Computed values

Within DFT-r2SCAN, orthorhombic BaMg5In2 [Immm] is found to have a volume of 27.8 Å³/atom.

Within DFT-r2SCAN, orthorhombic Fe5Pd6Pt [Immm] is found to have an energy of formation of -0.15 eV/atom.

orthorhombic CaPtZn2Si [Imm2] was studied in DFT-r2SCAN, where its colour CIELAB (L*) equals 82, its colour CIELAB (a*) equals 1, its colour CIELAB (b*) equals 11 and its colour CIELAB (C*) equals 11.

HgAu2Cl8 [C2/c] was studied in r²SCAN+rVV10, where its energy of formation equals -0.57 eV/atom.

tetragonal LaYBC2 [I4mm] was studied in DFT-r2SCAN (remark: elastically unstable), where its elastic constant (C11) equals 211 GPa, its elastic constant (C12) equals 74.1 GPa, its elastic constant (C13) equals 21.8 GPa, its elastic constant (C33) equals 297 GPa, its elastic constant (C44) equals -8.1 GPa and its elastic constant (C66) equals 94.4 GPa.

Within DFT-r2SCAN, tetragonal SrRu4B4 [P4_2/n] is found to have an interband ε2 (0.5 eV) of 42, an interband ε2 (0.75 eV) of 27, an interband ε2 (1 eV) of 26, an interband ε2 (1.25 eV) of 25, an interband ε2 (1.5 eV) of 25 and an interband ε2 (2 eV) of 20.

Within DFT-HSE06, monoclinic RbTiPo2 [C2/c] is found to have a calculated least direct gap of 1.68 eV and a calculated band gap with spin-orbit coupling of 1.61 eV.

orthorhombic In4SnBi [Pmma] was studied in DFT-r2SCAN, where its nearest neighbours (In–Sn) equals 3.03 Å, its nearest neighbours (In–In) equals 3.04 Å and its nearest neighbours (In–Bi) equals 3.05 Å.

Within DFT-r2SCAN, Sc5Rh2 [C2/c] (remark: metallic, and in good metals electrons carry most of the heat) is found to have a bulk over shear modulus of 3.80, a longitudinal sound speed of 4.80 km/s, a transverse sound speed of 2.12 km/s, a mean sound speed of 2.39 km/s, a Debye temperature of 257 K and a minimum lattice thermal conductivity of 0.66 W/(m K).

monoclinic NaNpF5 [C2/c] was studied in DFT-r2SCAN, where its calculated least direct gap equals 1.83 eV and its calculated band gap with spin-orbit coupling equals 1.74 eV.

Within DFT-r2SCAN, tetragonal BaPtIn2Ge [I4mm] is found to have a unscreened plasma energy of free electrons of 4.91 eV, a least unscreened plasma energy over polarisations of 4.79 eV, a lowest plasmon of 11.73 eV, a sunlight absorbed by an opaque piece of 43 %, a daylight through a 10 nm film of 23 % and a width of hyperbolic range of 0.00 eV.

Tb6NiBr10 [P-1] was studied in r²SCAN+rVV10, where its mean Bader charge (Tb) equals 1.67 e, its mean Bader charge (Ni) equals -2.65 e and its mean Bader charge (Br) equals -0.74 e.